Computed values

At the r2SCAN-D4/SMD//B3LYP-D4 level, the aqueous cleavage of the Si-N bond of SiF3-NHSiH3 (a cluster model of silicon nitride) by NH2OH (by its O) (3 added explicit waters, c(etchant) = 1 mol/L, along the associative path) (remark: this method missed its lab check; in ωB97M-V/SMD it lies below a neighboring minimum, so is no barrier from that side) shows a ΔG‡ of TS5 measured from the separated reactants (H-transfer step, 25 °C) of -29.6 kJ/mol.
At the LC-ωPBE-D3(BJ)/SMD//B3LYP-D4 level, the wet-etch step in which aqueous HF2⁻ breaks the Ge-Si bond of the SiGe cluster model Ge(SiH3)F2-SiH3 (3 added explicit waters, c(etchant) = 1 mol/L, along the associative path) (remark: this method missed its lab check; in ωB97M-V/SMD it lies below a neighboring minimum, so is no barrier from that side) shows a ΔG‡ of TS5 measured from the separated reactants (2 H transfers, 25 °C) of 141.9 kJ/mol.
According to ωB97M-V/C-PCM//B3LYP-D4, the aqueous cleavage of the Si-N bond of SiF3-NHSiH3 (a cluster model of silicon nitride) by acetic acid (3 further explicit waters, etchant at 1 mol/L, associative path) (remark: this method missed its lab check) has a Gibbs free energy of the fifth transition state (Si–N bond cleavage) relative to the separated reactants at 25 °C of 32.8 kJ/mol and a Gibbs free energy of the product complex relative to the separated reactants at 25 °C of -16.9 kJ/mol.
According to ωB97M-V/C-PCM//B3LYP-D4, the aqueous cleavage of the Si-N bond of Si(NH2)3-N(SiH3)2 (a cluster model of silicon nitride) by water (helped by NH4⁺) (3 added explicit waters, c(etchant) = 1 mol/L, along the associative path) (remark: this method missed its lab check; in ωB97M-V/SMD it lies below a neighboring minimum, so is no barrier from that side) has a ΔG‡ of TS5 measured from the separated reactants (H-transfer step, 25 °C) of 33.3 kJ/mol.
At the ωB97M-V/SMD//B3LYP-D4 level, the cleavage of the Si-N bond in Si(NH2)2F-NHSiH3 (Si3N4 cluster model) by aqueous HF in the presence of acetic acid (3 more waters included explicitly, 1 mol dm⁻³ etchant with its components already associated, proceeds associatively) (remark: this method missed its lab check) shows a ΔG‡ of TS5 measured from the separated reactants (H-transfer step, 25 °C) of -82.2 kJ/mol, a Gibbs energy change from the separated reactants to the fifth intermediate (adduct) at 25 °C of -101.5 kJ/mol, a free energy of the sixth transition state (Si-N bond breaking) relative to the isolated reactants at 25 °C of -78.2 kJ/mol and a Gibbs free energy of the product complex relative to the separated reactants at 25 °C of -94.9 kJ/mol.
According to ωB97M-V/SMD//B3LYP-D4, the aqueous reaction Si(NH2)(OH)2-NH2 + OH⁻ (Si–N scission, SiN_x cluster model) (3 added explicit waters, c(etchant) = 1 mol/L, along the associative path) (remark: this method missed its lab check; in ωB97M-V/SMD it lies below a neighboring minimum, so is no barrier from that side) has a ΔG‡ of TS5 measured from the separated reactants (H-transfer step, 25 °C) of 11.1 kJ/mol and a free energy of the sixth transition state (Si-N bond breaking) relative to the isolated reactants at 25 °C of 8.2 kJ/mol.
According to ωB97M-V/C-PCM//B3LYP-D4, Si-N bond breaking by H2O, with assistance from H3PO4, in the water-solvated Si(NH2)3-N(CH3)SiH3 cluster model of SiCN (3 added explicit waters, c(etchant) = 1 mol/L, along the associative path) (remark: this method missed its lab check; in ωB97M-V/SMD it lies below a neighboring minimum, so is no barrier from that side) has a ΔG‡ of TS5 measured from the separated reactants (2 H transfers, 25 °C) of -17.7 kJ/mol, a Gibbs energy of the seventh transition state relative to the separated reactants (H transfer, 25 °C) of -28.3 kJ/mol and a Gibbs energy of the eighth transition state relative to the separated reactants (H transfer, 25 °C) of -21.4 kJ/mol.
According to ωB97M-V/C-PCM//B3LYP-D4, the oxidation of the Ge–H bond in GeF3-H by HO2⁻ in water (3 more waters included explicitly, 1 mol dm⁻³ etchant, oxidation proceeds stepwise) (remark: this method missed its lab check; probably too high, as this functional overestimates saddles with a long O-O bond) has a Gibbs energy of the fifth transition state relative to the separated reactants (H-O forms, Ge-H breaks and O-O breaks, 25 °C) of 16.2 kJ/mol.
According to ωB97M-V/C-PCM//B3LYP-D4, aqueous-phase silicon–nitrogen bond hydrolysis assisted by H3PO4 in silicon nitride modeled as the Si(NHSiH3)2(OH)-NHSiH3 cluster (3 added explicit waters, c(etchant) = 1 mol/L, along the associative path) (remark: this method missed its lab check; the vibrations don't confirm a saddle) has a Gibbs free energy of the fifth transition state (Si–O bond cleavage) relative to the separated reactants at 25 °C of 52.4 kJ/mol.
At the ωB97M-V/SMD//B3LYP-D4 level, the aqueous cleavage of the Si-N bond of Si(NHSiH3)F2-NHSiH3 (a cluster model of silicon nitride) by water (helped by H3PO4) (3 further explicit waters, etchant at 1 mol/L, associative path) (remark: this method missed its lab check; in ωB97M-V/SMD it lies below a neighboring minimum, so is no barrier from that side) shows a ΔG‡ of TS5 measured from the separated reactants (H-transfer step, 25 °C) of -30.5 kJ/mol.
According to ωB97M-V/SMD//B3LYP-D4, the aqueous reaction of HF with Si(NH2)2F–NHSiH3 (a molecular model of silicon nitride) to cleave the Si–N linkage (2 added explicit waters, c(etchant) = 1 mol/L, along the associative path) (remark: this method missed its lab check; the vibrations don't confirm a saddle) has a Gibbs free energy of the fifth transition state (Si–N bond cleavage) relative to the separated reactants at 25 °C of -35.4 kJ/mol.
At the ωB97M-V/C-PCM//B3LYP-D4 level, the aqueous oxidation of the Si-H bond of Si(NH2)3-H (a cluster model of hydrogen-rich nitride or polysilazane) by H2O2 (3 more waters included explicitly, 1 mol dm⁻³ etchant, oxidation proceeds stepwise) (remark: this method missed its lab check; probably too high, as this functional overestimates saddles with a long O-O bond) shows a Gibbs energy of the fifth transition state relative to the separated reactants (H-O forms, Si-H breaks, O-O breaks and H transfer, 25 °C) of 36.5 kJ/mol.
At the LC-ωPBE-D3(BJ)/SMD//B3LYP-D4 level, the aqueous reaction Si(NH2)2F-NHSiH3 + NH2O⁻ (Si–N scission, SiN_x cluster model) (3 added explicit waters, c(etchant) = 1 mol/L, along the associative path) (remark: this method missed its lab check; in ωB97M-V/SMD it lies below a neighboring minimum, so is no barrier from that side; the vibrations don't confirm a saddle) shows a Gibbs free energy of the fifth transition state (Si–N bond cleavage) relative to the separated reactants at 25 °C of 34.5 kJ/mol.
At the ωB97M-V/SMD//B3LYP-D4 level, the aqueous cleavage of the Si-N bond of Si(OH)-NH at a corner of the cage Si4(NH)6, whose other corners bear H (a cluster model of silicon nitride) by water (helped by H3PO4) (3 further explicit waters, etchant at 1 mol/L, associative path) (remark: this method missed its lab check; the vibrations don't confirm a saddle) shows a Gibbs free energy of the fifth transition state (Si–O bond cleavage) relative to the separated reactants at 25 °C of -0.1 kJ/mol.
At the PBE0-D3(BJ)/SMD//B3LYP-D4 level, the aqueous cleavage of the Ge-O bond of GeF3-OSiH3 (a cluster model of SiGe's oxide) by H3PO4 (3 further explicit waters, etchant at 1 mol/L, associative path) (remark: this method missed its lab check) shows a Gibbs free energy of the fifth transition state (Ge–O bond cleavage) relative to the separated reactants at 25 °C of 3.4 kJ/mol and a Gibbs free energy of the product complex relative to the separated reactants at 25 °C of -19.3 kJ/mol.
At the ωB97M-V/C-PCM//B3LYP-D4 level, the aqueous Hf(OH)2F-OHf(OH)3 + H2O2 reaction (Hf–O cleaved, etchant O–O bond preserved, HfO2 cluster model) (with 3 extra explicit water molecules and 1 M etchant, route where the new group first attaches to the metal) (remark: this method missed its lab check; includes the metal's uptake of water; the metal may hold too few waters; forms with a further bridge, which can be much lower, were left out) shows a Gibbs free energy of the fifth transition state (Hf–O bond cleavage) relative to the separated reactants at 25 °C of -95.2 kJ/mol and a Gibbs free energy of the product complex relative to the separated reactants at 25 °C of -92.7 kJ/mol.
At the PBE0-D3(BJ)/SMD//B3LYP-D4 level, the aqueous-phase reaction in which HO2⁻ oxidizes the Ge-Ge bond of the germanium model cluster GeF3-GeH3 (3 more waters included explicitly, 1 mol dm⁻³ etchant, oxidation proceeds stepwise) (remark: this method missed its lab check; the vibrations don't confirm a saddle) shows a Gibbs energy of the fifth transition state relative to the separated reactants (Ge-O forms and Ge-O breaks, 25 °C) of 31.2 kJ/mol.
At the ωB97M-V/SMD//B3LYP-D4 level, the wet-etch step in which aqueous OH⁻ breaks the Ge-O bond of the GeO2 cluster model Ge(OH)F2-OGe(OH)3 (3 added explicit waters, c(etchant) = 1 mol/L, along the associative path) (remark: this method missed its lab check) shows a ΔG‡ of TS5 measured from the separated reactants (2 H transfers, 25 °C) of -48.5 kJ/mol, a Gibbs energy change from the separated reactants to the fifth intermediate (adduct) at 25 °C of -68.5 kJ/mol, a free energy of the sixth transition state (Ge-O bond breaking) relative to the isolated reactants at 25 °C of -66.5 kJ/mol and a Gibbs free energy of the product complex relative to the separated reactants at 25 °C of -99.0 kJ/mol.
At the ωB97M-V/SMD//B3LYP-D4 level, the aqueous cleavage of the Si-O bond of SiF3-OAs(OH)2 (a cluster model of arsenic-doped oxide) by HF (3 further explicit waters, etchant at 1 mol/L, associative path) (remark: this method missed its lab check) shows a Gibbs free energy of the fifth transition state (Si–O bond cleavage) relative to the separated reactants at 25 °C of 14.0 kJ/mol and a Gibbs free energy of the product complex relative to the separated reactants at 25 °C of -17.1 kJ/mol.
According to LC-ωPBE-D3(BJ)/SMD//B3LYP-D4, aqueous-phase silicon–nitrogen bond hydrolysis assisted by H3PO4 in silicon nitride modeled as the Si(NH2)3-NHSiH3 cluster (3 added explicit waters, c(etchant) = 1 mol/L, along the associative path) (remark: this method missed its lab check) has a ΔG‡ of TS5 measured from the separated reactants (H-transfer step, 25 °C) of -40.6 kJ/mol, a Gibbs energy change from the separated reactants to the fifth intermediate (adduct) at 25 °C of -51.0 kJ/mol, a free energy of the sixth transition state (Si-N bond breaking) relative to the isolated reactants at 25 °C of -18.6 kJ/mol and a Gibbs free energy of the product complex relative to the separated reactants at 25 °C of -126.8 kJ/mol.
According to ωB97M-V/C-PCM//B3LYP-D4, the reaction SiF3-OSiH3 + HO2⁻ (aq, Si-O cleavage, anion O-O bond kept, SiO2 cluster model) (3 added explicit waters, c(etchant) = 1 mol/L, along the associative path) (remark: this method missed its lab check; in ωB97M-V/SMD it lies below a neighboring minimum, so is no barrier from that side) has a Gibbs free energy of the fifth transition state (Si–O bond cleavage) relative to the separated reactants at 25 °C of -35.6 kJ/mol.